First-principles data

r2SCAN+rVV10 predicts that Na5P3S10 (space group C2) has an E_form of -0.84 eV/atom.
r²SCAN predicts that Bi2Si2O7 (space group P-1) has an E_form of -2.27 eV/atom.
r2SCAN+U gives Cr3O4(OH)2 (space group Cm) an E_form of -1.94 eV/atom.
GGA-PBEsol gives Li2SiS3 (space group Cc) an E_form of -1.07 eV/atom.
r2SCAN+rVV10 gives NbBr4 (space group C2/m) an E_form of -1.06 eV/atom.
r2SCAN+rVV10 predicts that URuSb (space group P-62m) has an E_form of -0.48 eV/atom.
HSE predicts that BiHfO3F (space group Pc) has an E_form of -2.63 eV/atom.
r²SCAN predicts that Y4Ir7Ge6 (space group Im-3m) has an E_form of -0.94 eV/atom.
GGA-PBE gives LaNi4B (space group P6/mmm) an E_form of -0.41 eV/atom.
HSE gives tetragonal BaMoO4 an E_form of -2.58 eV/atom. In the lab, it shows a formation enthalpy of -373.8 kcal/mol (298 K).
r²SCAN gives YNiBi2 (space group P4/nmm) an E_form of -0.50 eV/atom.
r²SCAN gives Mn2GaO4 (space group Cm) an E_form of -2.01 eV/atom.